DFT results

Formula	Symmetry	Case	Theory	Defect formation energy [eV]
titanium molybdenum nitride Ti<sub>3</sub>MoN<sub>2</sub>	No. 44	Mo<sub>Ti</sub><sup>0</sup> (site 3 of 3), in-plane biaxial strain of -3%, (001)-oriented ({001} in the tetragonal setting), supercell size 30 atoms, elemental reference states	PBE	1.70